DFT results

1. orthorhombic VCu2CsTe4(100) surface in Pma2: r²SCAN surface energy γ 0.16 J m-2
2. tetragonal CdLiNaSiTe4(110) surface in I-4: r²SCAN+rVV10 surface energy γ 0.46 J m-2
3. KLi2VS4 in I-42m, (100) surface: r²SCAN surface energy γ 0.22 J m-2
4. triclinic Al2Ga2CuLi3Ge8N16(01-1) surface in P1: r²SCAN (remark: may be polar) surface energy γ 1.80 J m-2
5. orthorhombic Sc23GdTe12S24(021) surface in Pmm2: r²SCAN+rVV10 surface energy γ 0.52 J m-2
6. tetragonal GaInAs2(116) surface in I-42d: r²SCAN surface energy γ 0.78 J m-2
7. tetragonal AlCoAcLaO6(210) surface in P4_2/mmc, spin-restricted: r²SCAN surface energy γ 1.83 J m-2
8. monoclinic yttrium metaborate(001) surface in P2_1/c: r²SCAN surface energy γ 0.53 J m-2
9. cubic Sn8Ir3Ru(221) surface in Pm-3m: r²SCAN surface energy γ 0.93 J m-2
10. BaLa2Te4 in I-42d, (111) surface: r²SCAN+rVV10 surface energy γ 0.71 J m-2
11. orthorhombic PtFe2B2(111) surface in Cmmm: r²SCAN surface energy γ 1.80 J m-2
12. orthorhombic lanthanum tungsten nitride(100) surface in Pna2_1: r²SCAN surface energy γ 1.54 J m-2
13. CuHg2GaS4 in I-42m, (101) surface: r²SCAN surface energy γ 0.33 J m-2
14. triclinic disodium calcium diphosphate(010) surface in P-1: r²SCAN (remark: perhaps lowered by a distortion) surface energy γ 0.60 J m-2
15. orthorhombic CuThCsPo3(201) surface in Pnma: r²SCAN+rVV10 surface energy γ 0.31 J m-2
16. Ga3BSe6 in P31m, (0001) surface: r²SCAN+rVV10 surface energy γ 0.14 J m-2
17. rhombohedral PbBaTe2(0001) surface in R-3m: r²SCAN surface energy γ 0.32 J m-2
18. rhombohedral B17N15(11-20) surface in R3m: r²SCAN surface energy γ 3.74 J m-2
19. GaTi2C MAX phase(20-21) surface: r²SCAN surface energy γ 2.13 J m-2
20. trigonal Al2Nb2C(0001) surface in P-3m1: r²SCAN surface energy γ 1.09 J m-2
21. orthorhombic tin monotelluride(001) surface in Pnma: r²SCAN surface energy γ 0.17 J m-2
22. rhombohedral PdBe24Zn8Te31(11-20) surface in R3m: r²SCAN surface energy γ 0.38 J m-2
23. orthorhombic Os3Mn2Si(100) surface in Immm: r²SCAN surface energy γ 2.71 J m-2
24. CuAl3O6 in R-3, (10-14) surface: r²SCAN+U surface energy γ 1.67 J m-2
25. UHf23CO23N16 in Pm, (021) surface: r²SCAN surface energy γ 1.22 J m-2
26. orthorhombic lanthanum aluminum oxide(001) surface in Imma: r²SCAN surface energy γ 1.67 J m-2
27. tetragonal Sn2CdMgAs4(103) surface in I-4: r²SCAN+rVV10 surface energy γ 0.81 J m-2
28. orthorhombic Zn3SbTe2(100) surface in Cmc2_1: r²SCAN+rVV10 surface energy γ 0.41 J m-2
29. rhombohedral Y3CsS4(0001) surface in R-3m: r²SCAN+rVV10 surface energy γ 0.50 J m-2
30. cubic Fe4TiSc(311) surface in F-43m: r²SCAN surface energy γ 2.33 J m-2
31. Fe2GaV3O12 in P-1, (001) surface: r²SCAN+U surface energy γ 0.62 J m-2
32. SrAcAlTiO6 in P42/mmc, (100) surface: r²SCAN surface energy γ 1.68 J m-2